Computed values

r2SCAN run on orthorhombic Ga2Co3Ge [No. 65] finished: real part of the dielectric constant at a wavelength of 633 nm = 5.3, imaginary relative permittivity (2nk) at 633 nm = 15